Computed values

Ca2GeO4 [Pnma] by HSE06 -> calculated bandgap 5.46 eV
NaAg11V12F72 [C2/m] by HSE06 -> calculated bandgap 2.15 eV
Rb3SmF6 [P21/c] by HSE06 (remark: 4f levels left out) -> calculated bandgap 8.34 eV
Cu2O [P4_2/mnm] by r2SCAN -> calculated bandgap 0.00 eV; vs measured: Cu2O (Pn-3m): band gap = 2.2 eV (0 K)
Mg2Fe2Ti2VO4(PO4)5 [P1] by r2SCAN+U -> calculated bandgap 2.88 eV
MgHfN2 [I4_1/amd] by G0W0 with spin-orbit coupling -> calculated bandgap 1.86 eV
Ti4MnSb2 [I4/mcm] by r2SCAN -> calculated bandgap 0.00 eV
Ag8Cd15Ga8SnS32 [P1] by r2SCANh -> calculated bandgap 1.65 eV